compound & system & theory & remark & energy measured from that of the polar phase [meV per 4-atom cell] \\
\hline
an SnS-type monolayer of SnS & at +2% biaxial strain, in a form with no polar shift, on the polar form's lattice & DFT (r2SCAN) & not checked against measurements & 310.23 \\
single SnSe sheet adopting the SnS crystal structure & at -2% strain along the armchair axis with the other axis held, in a form with the polar displacement turned along the zigzag axis, on the polar form's lattice & DFT (r2SCAN) & not checked against measurements & 90.78 \\